r2SCAN molecular dynamics run on (111) surface of copper, initially bare, with 4.6 iodine atoms added per square nanometer, recoil ejection of CuI from the surface, CuI kicked as a unit along the outward surface normal, shared ligands included, bound by 9 Cu-Cu and 2 I-Cu bonds, Cu 2.22 Å below the topmost atom, 0.66 nm² supercell, T = 0 K, one 6.109 eV recoil trajectory finished: force pulling the CuI fragment back toward the surface at 22.85 fs = 1.45 eV/Å, force pulling the CuI fragment back toward the surface at 46 fs = 1.47 eV/Å, force pulling the CuI fragment back toward the surface at 65.97 fs = 1.44 eV/Å, force pulling the CuI fragment back toward the surface at 91.13 fs = 1.37 eV/Å, force pulling the CuI fragment back toward the surface at 124.14 fs = 1.08 eV/Å, force pulling the CuI fragment back toward the surface at 150.96 fs = 0.82 eV/Å